At the PBEsol level, RbLiSnBrCl5 (P1) shows an E_mix (ref. RbLiSnCl6 and RbLiSnBr6, both P312) of -0.441 meV per atom.